Computed values

Q: What does r2SCAN ΔSCF on r2SCAN+rVV10 geometries give for an S atom (bonded to 2 H, and to Ta of the surface) of intact adsorbed H2S on uncovered, distorted (100) face of TaN in its cubic phase (coverage 0.65 × 10¹⁴ cm⁻²) (remark: its lab check passed, but had no case like this; the thin slab distorts; the surface is metastable, as it has a lower form; the slab is probably too thin, so it may be 0.4 eV off; at best metastable, as a reacted form is lower)?
A: The S 2p3/2 binding energy (referenced to the Fermi level, calibrated to one measured line) is 164.49 eV.

Task: estimate the RPBE on rescaled r2SCAN geometries result for a free-standing 0.67 nm thick (100) film of NbP (I41md) (4 atomic layers, with 2.6 O atoms/nm² adsorbed in an ordered layer on the top face, 300 K, current along [010]) (remark: not checked against measurements; functionals differ widely on its moments).
Answer: width-normalized ballistic conductance at ΔE_F = -0.2 eV 3.25 G₀/nm, width-normalized ballistic conductance at ΔE_F = -0.1 eV 2.52 G₀/nm, width-normalized ballistic conductance at ΔE_F = +0.1 eV 2.58 G₀/nm and width-normalized ballistic conductance at ΔE_F = +0.2 eV 3.24 G₀/nm

Task: estimate the DFT-PBEsol result for Pd diffusion along the coincidence interface of Rh(111) with O-terminated α-quartz SiO2(0001) (periodic interface cell with 13:4 surface cells, 13.9° between the lattices, SiO2 strain -1.5% × -1.5%) (remark: the same calculation in r2SCAN missed its lab check; an idealized interface).
Answer: Q along [-101] (formation + migration) 2.63 eV, Q along [1-21] (formation + migration) 2.63 eV, activation energy in the easiest direction minus the bulk value -1.31 eV and minimum Q_gb plus segregation energy, relative to lattice diffusion -1.82 eV

Task: estimate the DFT-r2SCAN result for N(P)-Cd(Ga) in GaP (charge -1, atom: N with 3 Ga at 1.99 Å and 1 Cd at 2.31 Å, part of the defect).
Answer: ground-state partial charge on nitrogen from Bader analysis -1.37 e